1. ordered Cd0.4Zn0.6Se0.2Te0.8 in R3m, #160: PBEsol hole eff. mass (directional harmonic avg.) 0.212 m_0, Hill shear modulus 19.54 GPa, E_VRH 51.64 GPa, elastic tensor component C11 78.20 GPa, elastic tensor component C12 34.13 GPa
2. Ca6OSi2 in Fm-3m, #225: vdW-DF-cx (remark: doubtful: the gap is so narrow that the bands may be inverted) hole eff. mass (directional harmonic avg.) 0.397 m_0
3. OS2Sr3 in P-3m1, #164: TM hole eff. mass (directional harmonic avg.) 0.616 m_0
4. Al3As2Sb in Imm2, #44: PBEsol (remark: doubtful) hole eff. mass (directional harmonic avg.) 0.216 m_0
5. ZnHfO3 in R-3: TASK (remark: doubtful) hole eff. mass (directional harmonic avg.) 1.638 m_0
6. F4MoN2 in P-1, #2: r²SCAN+rVV10 (remark: doubtful) hole eff. mass (directional harmonic avg.) 5.573 m_0
7. Cd2O8Sn3 in C2/m, #12: vdW-DF3-opt2 (remark: doubtful) hole eff. mass (directional harmonic avg.) 2.877 m_0
8. CaCdP4Sn2 in I-4, #82: PBEsol hole eff. mass (directional harmonic avg.) 0.272 m_0, Hill shear modulus 15.50 GPa, E_VRH 42.58 GPa, elastic tensor component C11 77.19 GPa, elastic tensor component C12 50.23 GPa
9. AgAsBaO4 in Cmcm, #63: r²SCAN+D3(BJ)-ATM hole eff. mass (directional harmonic avg.) 1.576 m_0
10. ordered GeS1.5Se0.5 in P-3m1, #164: r²SCAN+D3(BJ) hole eff. mass (directional harmonic avg.) 0.515 m_0
11. CsInS2 in I4/mcm, #140: AM05 hole eff. mass (directional harmonic avg.) 0.786 m_0
12. ordered LiMg0.25Zn0.75As in P-43m, #215: r2SCAN hole eff. mass (directional harmonic avg.) 0.204 m_0, ΔH_mix relative to LiMgAs (F-43m) and LiZnAs (F-43m) 12.43 meV atom⁻¹
13. LiAlS2 in R-3m: PBEsol (remark: doubtful) hole eff. mass (directional harmonic avg.) 0.762 m_0
14. KRbS in P6_3/mmc, #194: r2SCAN hole eff. mass (directional harmonic avg.) 0.806 m_0
15. CsSbTe2 in R3m, #160: PBEsol (remark: doubtful) hole eff. mass (directional harmonic avg.) 1.365 m_0
16. S2Sc2Te in Immm, #71: GLLB-SC hole eff. mass (directional harmonic avg.) 0.333 m_0
17. GeHfO8Si2 in Immm, #71: r2SCAN hole eff. mass (directional harmonic avg.) 1.555 m_0
18. ordered Sr0.5Ca0.5N6 in F222, #22: SG4 (remark: doubtful) hole eff. mass (directional harmonic avg.) 5.095 m_0
19. Al2GaN4Y in Pmm2, #25: optB88-vdW hole eff. mass (directional harmonic avg.) 1.721 m_0
20. Sn4PbSeTe4 in R3m: r2SCAN (remark: doubtful) hole eff. mass (directional harmonic avg.) 0.088 m_0
21. O8PbSi2Sn in Cmmm, #65: PBEsol hole eff. mass (directional harmonic avg.) 1.430 m_0, Hill shear modulus 106.9 GPa, E_VRH 276.5 GPa, Poisson's ratio (Hill) 0.293, longitudinal wave speed cL in a polycrystal 7.316 km s⁻¹
22. La2O5Te2Zr2 in I4/mmm, #139: r2SCAN hole eff. mass (directional harmonic avg.) 0.523 m_0
23. BaFeO6SrTa in F-43m, #216: LAK (remark: not the ground state; doubtful) hole eff. mass (directional harmonic avg.) 0.687 m_0
24. Cu2CaSiSe4 in I-42m: PBEsol hole eff. mass (directional harmonic avg.) 0.664 m_0, Hill shear modulus 9.51 GPa, E_VRH 27.01 GPa, elastic tensor component C11 89.23 GPa, elastic tensor component C12 67.94 GPa